Calculated properties

[PBEsol] Zn_3 on clean RuAl(110), lowest form found, unreacted with the surface (remark: the same calculation in r2SCAN+rVV10 missed its lab check): energy released per atom when isolated adatoms aggregate into the cluster (positive if exothermic) = 0.16 eV, single-atom removal energy, referenced to an isolated adatom on the surface = 0.26 eV, excess energy per atom relative to the bulk metal = -0.52 eV, cluster binding energy per atom with respect to atoms in vacuum (> 0 if bound) = 2.10 eV
[r²SCAN+rVV10] a 2-atom Mn cluster on TiN(111), with a full layer of F in the places of the next N, lowest form found, unreacted with the surface (remark: this method missed its lab check; an idealized termination): energy released per atom when isolated adatoms aggregate into the cluster (positive if exothermic) = 0.65 eV, single-atom removal energy, referenced to an isolated adatom on the surface = 1.31 eV, cluster binding energy per atom with respect to atoms in vacuum (> 0 if bound) = 0.80 eV
[r²SCAN+rVV10] Ru_2 on bare Si(100)-p(2×2) with tilted (buckled) dimers, lowest form found, including any reaction with the surface (remark: this method missed its lab check; an atom lies within the surface; the lowest form lies wholly beneath the top layer; it reacts with the surface, and a lower structure may well be missing): energy released per atom when isolated adatoms aggregate into the cluster (positive if exothermic) = -0.78 eV, excess energy per atom relative to the bulk metal = -0.03 eV, cluster binding energy per atom with respect to atoms in vacuum (> 0 if bound) = 6.70 eV
[rev-vdW-DF2] a 3-atom Zn cluster on α-cristobalite SiO2(101) with 4.9 single silanols per nm², lowest form found, unreacted with the surface (remark: the same calculation in r2SCAN+rVV10 missed its lab check): energy released per atom when isolated adatoms aggregate into the cluster (positive if exothermic) = 0.05 eV, single-atom removal energy, referenced to an isolated adatom on the surface = 0.12 eV, excess energy per atom relative to the bulk metal = 0.93 eV, cluster binding energy per atom with respect to atoms in vacuum (> 0 if bound) = 0.17 eV